[r2SCAN+rVV10] ordered MgSn₀.₅Ge₀.₅N₂ (Pmn2₁), (010) surface: specific surface energy = 1.5 J m-2
[r2SCAN+rVV10] Rb₃InBi₂ (Ibam), (121) surface (remark: perhaps lowered by a distortion): specific surface energy = 0.3 J m-2
[G0W0 from r2SCAN (with r2SCAN's spin-orbit coupling added)] Cd3SiO5 (P4/nmm): minimum vertical band gap from one-shot GW with spin-orbit coupling = 2.90 eV, lowest direct bandgap relative to the fundamental bandgap (one-shot GW with spin-orbit interaction) = 0.00 eV
[r2SCAN] MgNi3Si2 (P63/mmc), (0001) surface, no spin: specific surface energy = 1.2 J m-2